First-principles data

- gas-phase conversion of Sn(CH3O)(CH3)3 to Sn(CH3O)2(CH3)2 via protonolysis by CH3OH with release of CH4: transition-state theory with Eckart tunneling on PW6B95-D3(BJ)//ωB97X-D3(BJ) (remark: the same calculation in ωB97M-V missed its lab check on rates) log10 rate constant (cm3 molecule-1 s-1, 100 °C, high-P limit) -30.7, log10 rate constant (cm3 molecule-1 s-1, 200 °C, high-P limit) -27.3, log10 rate constant (cm3 molecule-1 s-1, 300 °C, high-P limit) -25.1, log10 rate constant (cm3 molecule-1 s-1, 400 °C, high-P limit) -23.5
- CoSi2 (space group Fm-3m), Cr migration by the vacancy mechanism, on Co's site, paired with a vacancy of Co: DFT (r2SCAN) (remark: not checked against measurements) solute–vacancy binding energy (positive = attractive) 1.13 eV
- non-crystalline In-Ga oxide of metal composition In:Ga = 1:2, Ga atom (bonded to 5 O; 3.44 Å from the defect) at interstitial H (charge -1; as H on metal; nearest metals Ga at 1.7 Å, Ga at 1.9 Å, In at 3.3 Å, Ga at 3.4 Å and Ga at 3.4 Å): HSE06 on r²SCAN geometries (remark: such values missed their lab check; a learned potential made the glass; usually not the lowest form at this charge) quadrupole interaction constant C_Q of the ⁷¹Ga nucleus -16.1 MHz
- amorphous InGaZnO_x (In/Ga/Zn molar ratio 1/1/2), Ga atom (with a share of the trapped electrons; neighbours O at 1.92, 1.94 and 1.95 Å; nearest metal Zn at 2.51 Å; 1.69 Å from the defect) at an O vacancy holding one H (charge -1; as H on metal; the missing O was bonded to 1 Ga and 2 Zn; nearest metals Zn at 1.6 Å, Ga at 1.7 Å, Zn at 2.1 Å, Zn at 3.2 Å and Ga at 3.3 Å): HSE06 ΔSCF on r²SCAN geometries (remark: not checked against measurements; a learned potential made the glass; it may ionize in a larger cell; metals trap two of the electrons, and in HSE06 such forms are almost never as stable as charge +1; without the cell's charged background, about 0.2 eV higher per unit of positive charge) Ga 2p core-level shift (CLS) from the mean Ga binding energy in the pristine film -0.93 eV
- adsorbate-free rutile-type SnO2(110), reaction Sn* + 4 CF3COOH(g) → Sn vacancy holding 4 H + Sn(CF3COO)4(g) at a top Sn atom (originally bonded to 5 O), simulation cell with a 1.29 nm² cross-section parallel to the surface: rev-vdW-DF2//r²SCAN+rVV10 (remark: r2SCAN+rVV10 missed its lab check on which materials etch; sensitive to the slab's thickness) total reaction energy per atom removed -1.61 eV
- monoclinic hafnia, Br_O, charge +2, spin 1/2, on the O site with 3 Hf at a mean 2.08 Å, about C1 symmetry, nucleus: Hf with 7 O at 2.06 to 2.31 Å and 1 Br at 2.86 Å, 2.17 Å from the atom with the most spin: r²SCAN on HSE06 geometries (remark: this charge is never the stable one) Voronoi spin population of the atom -0.007 electrons
- product complex of the gas-phase abstraction Rh(Me-amd)(CO)2 + F → Rh(CH3NC(CH3)NCH2)(CO)2 + HF, doublet; Me-amd: N,N'-dimethylacetamidinate: ωB97X-D3(BJ) ΔS(298 K, 1 bar) relative to separated reactants -120.0 J/(mol K), sum of Hirshfeld charges on the atoms of the first reactant 0.30 e, N_α − N_β on the first reactant fragment 1.00
- flat-held layered hexagonal Al0.67Sc0.33N containing As substituents on 8.33% of anion sites, zero stress, one Al32Sc16N44As4 special quasirandom structure (SQS): r²SCAN+rVV10 volume/cation 23.38 Å^3, axial ratio 1.252
- amorphous In-Ga-Zn oxide (In:Ga:Zn = 3:1:1), Ga atom (bonded to 4 O; 3.00 Å from the defect) at interstitial H (charge +1; as a hydroxyl; nearest metals Zn at 2.4 Å, Zn at 2.4 Å, In at 2.7 Å, In at 2.9 Å and Ga at 3.0 Å): DFT (r2SCAN) (remark: not checked against measurements; a learned potential made the glass; without the cell's charged background, about 0.2 eV higher per unit of positive charge; with the core hole its sign may differ) initial-state Ga 1s core-level binding energy shift relative to the Ga average in the defect-free film 0.37 eV, defect-induced initial-state shift in the Ga 1s binding energy of the same atom 0.01 eV
- hydroxylated (111) surface of bixbyite-type In2O3 with a bridging OH coverage of 3.4 nm⁻², surface O atom (bonded to In, and to Ti of the adsorbate; 0.7 Å above the adsorbate-free surface's top heavy atom) beside the adsorbed product of the step O-H* + Ti(NMe2)4 → O-Ti(NMe2)3* + HNMe2, surface coverage 0.56 nm⁻²: r²SCAN on r²SCAN+rVV10 geometries (remark: the product may have lower forms) initial-state Bader charge of O (no core hole) -1.11 e, Q_Bader of O (final state, incl. core-hole charge) -0.70 e
- the reaction Rh(acac)(cod)* → Rh(cyclo[CH2CH2CHCHCH2CHCHCH])(acac)* + H* on Rh(211) precovered with 11.2 H per nm², 1.78 nm² cell, acac: acetylacetonate, cod: 1,5-cyclooctadiene: rev-vdW-DF2 (remark: this method missed its lab check on clean surfaces' barriers; any barrier to entering the layer is left out) E_a,app (from the gas-phase reactant) -1.23 eV
- first transition state in the aqueous cleavage of the Si-O bond of Si(OH)3-OPO(OH)2 (a cluster model of phosphosilicate glass) by OH⁻ with N(CH3)4⁺, 3 further explicit waters, etchant at 1 mol/L, its parts already together, associative path; at this point: Si-O forms and H transfer: B3LYP-D4/C-PCM Si–O distance to the leaving group 1.706 angstrom, magnitude of the unstable-mode frequency 680 1/cm, length of the forming Si–O bond 1.865 angstrom, angle between the incoming and leaving groups at the reaction center 90 degrees